Computed values

Crystal  Symmetry  Case  Theory  Remark  Result
NiPtAg2Cu4  P4/mmm  2 + 2 superlattice  r2SCAN meta-GGA  -  computed band gap 0.00 eV
tetragonal CsNaAu2  P4/mmm, No. 123  -  MACE-MPA-0 (machine-learned potential)  -  volume per atom 31.9 Å³ per atom
ZrIr2  Fd-3m  -  PET-OMAD-S (machine-learned potential)  -  E_form -0.68 eV/atom
Zn2PBr  -  2D sheet  PBE+D3(BJ)  doubtful  VBM depth below vacuum 4.28 eV